Calculated properties

Crystal, Symmetry, Method, Remark, Energy of mixing from Pb4SnSe2Te3 and Cd4SnSe2Te3 in the Imm2 structure [meV/atom]
monoclinic Cd3 Pb5 Se4 Sn2 Te6, "C2, #5", PBEsol, doubtful: the cell and its end members may not have kept one structure, 17.68